Computed values

Calculations on a technetium-on-aluminum substitution in alpha-alumina (#167) (charge 0, spin 1, about C1 symmetry, nucleus: Al with 6 O at 1.83 to 1.98 Å, 3.27 Å from the atom with the most spin) with DD-PBE0 on HSE06 geometries yield a quadrupole coupling eQVzz/h of ²⁷Al of 2.43 MHz and a net spin on the atom (in its Voronoi cell) of 0.004 electrons.